DFT results

According to DFT (r2SCAN), NaLi2PBr6 in R-3 has a formation energy per atom of -1.25 eV atom⁻¹.
According to PET-OMAD-S (machine-learned potential), SnGe₃Si₈ in #156 has a formation energy per atom of 0.05 eV atom⁻¹.
According to MS-B86bl, ScKTe₂ in #113 has a formation energy per atom of -1.06 eV atom⁻¹.
According to DFT (PBEsol), NiCu₂In₄ in #166 has a formation energy per atom of 0.01 eV atom⁻¹.
According to r2SCAN+rVV10, TiTa₂Ru in #71 has a formation energy per atom of -0.36 eV atom⁻¹.
At the DFT (r2SCAN) level, W₂NbB₂ in #127 shows a formation energy per atom of -0.37 eV atom⁻¹.
According to TM, Ag₃PdCu₂Sn₂ in #38 has a formation energy per atom of -0.12 eV atom⁻¹.
According to DFT (r2SCAN), CdHg4Se4Te in Cm (remark: doubtful: it includes the strain energy of another functional's geometry) has a formation energy per atom of -0.32 eV atom⁻¹.
At the hybrid DFT (HSE06) level, LaScS₂ in #160 (remark: doubtful: it includes the strain energy of another functional's geometry) shows a formation energy per atom of -2.14 eV atom⁻¹.
According to PET-MAD-S 1.6 (machine-learned potential), Ti₃MoSi₂ in #123 has a formation energy per atom of -0.50 eV atom⁻¹.
At the r2SCAN+D3(BJ) level, ordered NaGaS₁.₅Se₀.₅ in #160 shows a formation energy per atom of -0.33 eV atom⁻¹.
According to PET-OMat-S (machine-learned potential), ZnCo2Ga in Fm-3m has a formation energy per atom of -0.17 eV atom⁻¹.
At the rVV10 level, Co₂InB₂ in #65 (remark: doubtful: it includes the strain energy of another functional's geometry) shows a formation energy per atom of 0.00 eV atom⁻¹.
At the SCAN+rVV10 level, NaIn2I3 in Immm shows a formation energy per atom of -0.96 eV atom⁻¹.
According to DFT (r2SCAN), ordered Zn₀.₈Hg₀.₂O in #87 has a formation energy per atom of -1.20 eV atom⁻¹.
At the N12 level, Rb₂AuBr₃Cl in #38 shows a formation energy per atom of -1.08 eV atom⁻¹.